Calculated properties

Pd2Rh2Sb4Sr3 (space group #164) was studied in r2SCAN+rVV10, where its interband part of Im ε(ω) at a photon energy of 0.5 eV equals 14, its interband part of Im ε(ω) at a photon energy of 0.75 eV equals 29, its interband part of Im ε(ω) at a photon energy of 1 eV equals 25, its interband part of Im ε(ω) at a photon energy of 1.25 eV equals 9.8, its interband part of Im ε(ω) at a photon energy of 1.5 eV equals 6.9 and its interband part of Im ε(ω) at a photon energy of 2 eV equals 11. Within HSE06, SrCuCmSe3 (space group #63) is found to have a theoretical bandgap energy of 1.94 eV.